When the band of the symmetric B-Cl stretch of Cl bonded to B (mixed with the Si-B stretch of B bonded to two Cl and Si; the higher in wavenumber of 2 such; one mode per cell) at the reacting site after the step Si-H* + BCl3 → Si-BCl2* + HCl on Si(100)-(2×1)-H phase with all dimers doubly occupied as H–Si–Si–H (simulation cell of 1.2 nm²) is calculated with PBEsol (remark: not checked against measurements; the product may have lower forms), the integrated IR absorption intensity per cell, polarised along the surface normal is 54 km/mol.
We ran HSE06 (partly with r²SCAN force constants) + T-matrix and Boltzmann transport on Ce on Zn's site in wurtzite ZnO (P63mc) (charge +2, no free-carrier scattering, 1e20 defects/cm³) (remark: the same calculation in r2SCAN missed its lab check on dopants that give free carriers; the defect's scattering is probably a little low) and found that its mean phonon relaxation rate due to defect scattering at 1.5 THz is 130 ns⁻¹, its mean phonon relaxation rate due to defect scattering at 2 THz is 140 ns⁻¹, its mean phonon relaxation rate due to defect scattering at 3 THz is 74 ns⁻¹ and its mean phonon relaxation rate due to defect scattering at 4 THz is 70 ns⁻¹.